DFT results

formula; space group; system; method; remark; hole mass (harmonic mean over directions) [m_e]
AlB3N4; Imm2; at 6 GPa; PBE+D3; doubtful; 1.137